First-principles data

Calculations on the (100) surface of Ba2GaAsP [Pmmn] (8.6 Å film) with WC (remark: doubtful: it includes the strain energy of another functional's geometry) yield a surface energy of 0.43 J/m2.
With r2SCAN, we obtain for the (110) surface of SrMg2Au [Cmcm] (16.4 Å film) a surface energy of 0.82 J/m2.
Calculations on the (1 1 0) surface plane of Hf₄PdCu [P4/mmm] (slab thickness = 9.0 Å) with r²SCAN+D3(BJ)-ATM yield a surface energy of 2.19 J/m2.
With r²SCAN+SOC, we obtain for the (1 0 0) surface plane of SrPdP [I4₁md] (slab thickness = 8.4 Å) (remark: doubtful: it includes the strain energy of another functional's geometry) a surface energy of 1.08 J/m2.
With PBEsol, we obtain for the (110) surface of B2 ScPt [Pm-3m] (13.8 Å film) a surface energy of 1.29 J/m2.
Calculations on the (10-10) surface of Ni5Si [P-62m] (7.3 Å film) with PBEsol yield a surface energy of 2.74 J/m2.
With BEEF-vdW, we obtain for the (110) surface of LaRhGe [I41md] (12.2 Å film) (remark: doubtful: it includes the strain energy of another functional's geometry) a surface energy of 1.05 J/m2.
Calculations on the (010) surface of GaAl2AsSb2 [Cm] (6.4 Å film) with rSCAN (remark: doubtful: it includes the strain energy of another functional's geometry) yield a surface energy of 0.68 J/m2.